Calculated properties

| crystal | system | method | remark | result |
|---|---|---|---|---|
| polar orthorhombic (Pca21) ZrO2 with Ge on 12.5% of the cation sites, with the dopants clustered on neighbouring sites | stress-free, Zr28Ge4O64 cell | DFT-HSE06 | not checked against measurements | a-axis lattice parameter 5.321 angstrom; unit-cell edge b 4.996 angstrom; lattice parameter c 5.049 angstrom |
| wurtzite AlN with Cr on 8.33% of the cation sites | stress-free, one quasi-random Al44Cr4N48 cell | DFT-HSE06 | not checked against measurements | a-axis lattice parameter 3.127 angstrom; lattice parameter c 4.947 angstrom |